Computed values

KH2F4 [P-1, No. 2] was studied in r²SCAN+rVV10, where its number of 3p electrons per potassium atom in filled states equals 6.0, its occupied K 3p band center relative to the valence band maximum equals -8.50 eV, its number of 1s electrons per hydrogen atom in filled states equals 0.3, its occupied H 1s band center relative to the valence band maximum equals -4.81 eV, its number of 2p electrons per fluorine atom in filled states equals 5.5 and its occupied F 2p band center relative to the valence band maximum equals -1.34 eV.
Within r2SCAN, intermetallic Ti4WIr5 [P4/mmm, No. 123] is found to have a number of 3d electrons per titanium atom in filled states of 2.8, a normalized first moment of the occupied Ti 3d projected density of states about EF of -2.73 eV, a number of 5d electrons per tungsten atom in filled states of 4.9, a normalized first moment of the occupied W 5d projected density of states about EF of -3.27 eV, a number of 5d electrons per iridium atom in filled states of 7.9 and a normalized first moment of the occupied Ir 5d projected density of states about EF of -3.58 eV.